Within r2SCAN+D3(BJ), La2GeBr2 (R-3m) (remark: doubtful) is found to have a harmonic average of the effective mass of holes over crystal directions of 0.924 m₀.